When CdI2-type hafnium diselenide (under uniaxial strain of -0.8% in the [1-100] direction) is calculated with vdW-DF3-opt1, the total energy per atom referenced to zero strain is 0.578 meV/atom and the uniaxial tensile stress (negative in compression) is -0.934 GPa.